| Crystal | Space group | Case | Method | Remark | Result |
|---|---|---|---|---|---|
| Sr2Fe2OSe2F2 | I4/mmm | interstitial N | r²SCAN | - | binding energy of an extra nitrogen atom to the host lattice -2.63 eV; excess volume of the cell with one added N atom over the pristine cell 10.7 Å3; Δμ_tot of the cell upon incorporation of a single N atom 1 μ_B |
| Y5Se3 | Pnma | (011) surface | r²SCAN | - | E_surf 0.55 J m-2 |
| Sc5Pd2Ga5 | Immm, orthorhombic | - | PBEsol | - | density 6.07 g/cm³; energy relative to the most stable decomposition products 34 meV atom⁻¹; DOS at EF 0.69 per eV per atom |
| La3IrCu5 | P-6m2, hexagonal | neutral lanthanum vacancy | r²SCAN | - | M_tot(with vacancy) − M_tot(pristine) 0.00 μ_B |
| CuCd2AlSe4 | I-42m | - | r2SCAN+rVV10 | - | proportion of the equilibrium crystal habit covered by {001} faces 2.9 % |
| PdPt2Bi2 | R-3m, rhombohedral | - | r²SCAN | - | volume per atom 21.4 Å³/atom |
| NbPd6Zn | P4/mmm, tetragonal | - | r²SCAN | - | formation energy per atom -0.45 eV atom⁻¹ |
| BaC2O2N4·3H2O | P2_1/c, monoclinic | - | r2SCAN+rVV10 | - | energy per unit area required to peel a layer from the bulk 33.9 meV Å⁻² |
| Zr5Ti7O24 | Pc, monoclinic | - | r²SCAN | - | density 5.05 g/cm³; energy relative to the most stable decomposition products 13 meV atom⁻¹; cohesive energy of the solid 7.08 eV atom⁻¹ |
| Mg2ZnAs2 | P3m1, trigonal | - | HSE06 with spin-orbit coupling where it matters, at 300 K | - | hole density-of-states effective mass (HSE06) 0.53 m_e |
| CsSmZnTe3 | Cmcm, orthorhombic | - | HSE06 | 4f levels left out | computed band gap 2.02 eV |
| Ga4GeSb2Te | I-42m, tetragonal | - | r2SCAN+rVV10 | - | volume per atom 27.4 Å³/atom |
| AgMg2AlS4 | I-42m, tetragonal | - | r²SCAN | - | magnetic moment per atom 0.00 Bohr magnetons per atom |
| SnSi7 | P-43m, cubic | - | r2SCAN+rVV10 | - | computed direct band gap 0.35 eV |
| Zr24W7N48Te | Cm | - | r²SCAN | - | magnetic moment per atom 0.00 Bohr magnetons per atom |
| Mg11Mn2O13 | P-1, triclinic | - | r2SCAN+U | - | site magnetic moment (max.) 4.21 μ_B; μ0M 0.00 T; min(E_non-FM) − EFM -14 meV per magnetic atom |
| Tl2HfSe3 | P21/m | start: r²SCAN, carriers: holes | G₀W₀@r2SCAN | - | G0W0 hole effective mass along the lightest direction 0.14 m_e; one-shot GW effective mass of holes in the heaviest direction 0.85 m_e; assured G0W0 hole DOS effective mass 0.44 m_e; p-type Fermi surface complexity factor Nv*K* from G0W0 1.6; assured Fermi surface complexity factor for holes from G0W0 1.6 |
| Pt11ZrS24 | R-3 | - | rev-vdW-DF2 | - | formation energy per atom -0.49 eV atom⁻¹ |
| PdAuPb | Cmcm, orthorhombic | - | r²SCAN | - | density 13.99 g/cm³; cohesive energy of the solid 3.60 eV atom⁻¹; DOS at EF 0.32 per eV per atom |
| Ce3AlN | Pm-3m, cubic | - | PBEsol | - | computed band gap 0.00 eV |
| IrZnIn | Pmmm, orthorhombic | - | r²SCAN | - | modulus of elasticity in shear 59 GPa; Young modulus 155 GPa |
| SrTa11Si24 | C2, monoclinic | - | r²SCAN | - | formation energy per atom -0.32 eV atom⁻¹ |
| In6TeO12 | R-3 | - | HSE06 with spin-orbit coupling where it matters, over all directions | - | CBM effective mass 0.23 m_e |
| NiSnCl6 | P-31c | - | r2SCAN+U+rVV10 | - | computed band gap 3.34 eV |
| Zn35MnO36 | P3m1, trigonal | - | r²SCAN | the magnetic order is undecided | site magnetic moment (max.) 3.97 μ_B; μ0M 0.07 T; min(E_non-FM) − EFM 0.0 meV per magnetic atom |
| Pd5Sn2 | Pnma, orthorhombic | - | r²SCAN | - | formation energy per atom -0.49 eV atom⁻¹ |
| ErAgSn | P63mc | - | r2SCAN+rVV10 | - | modulus of elasticity in shear 48 GPa; Young modulus 122 GPa |
| pyrite-type CdS2 | - | - | r2SCAN+rVV10 | - | donor level depth EC − ED (hydrogenic model) 58.5 meV; donor Bohr radius 9.9 angstrom; total (electronic + ionic) dielectric constant ε0 for screening of a point charge 12.6 |
| NiCu3 | Cmmm, orthorhombic | - | r²SCAN | - | elongation of the Wulff shape 1.04; Wulff shape flatness 1.03; fraction of the Wulff shape covered by the predominant {hkl} family 26 %; weighted surface energy of the Wulff shape 1.783 J m-2; formation energy ΔEf for a 5 nm crystallite 0.219 eV atom⁻¹; ECS sphericity 0.95 |
| Zr15VO32 | P1 | - | r²SCAN | - | volume per atom 11.7 Å³/atom |
| RuCuZn2 | P4/mmm | - | r²SCAN | - | modulus of elasticity in shear 78 GPa; Young modulus 204 GPa |
| Pt2Al3 | P-3m1 | (01-11) surface, sites: 1 | RPA, on RPBE's structures | - | oxygen adsorption energy in the random phase approximation -0.27 eV |